First-principles data

Zr5TaAl3C3 (Cm, monoclinic) by DFT (PBEsol) => volume 16 Å³ per atom
V3Mo2Ru (P4/mmm, tetragonal) by r2SCAN meta-GGA => volume 14 Å³ per atom
NaAg3ZrSe4 (P-43m), -1% biaxial strain in the (111) plane by r2SCAN meta-GGA => volume 28 Å³ per atom
Sr3BaS4 (Pm-3m, cubic) by mBEEF => volume 30 Å³ per atom